Calculated properties

SOGGA run on Hg3 Mg1 Se1 Te3 [Pmm2, #25] finished: volume = 32 A^3/atom
DFT-HSE06 run on Mg4 S1 Se1 Te2 [Amm2, #38] finished: volume = 29 A^3/atom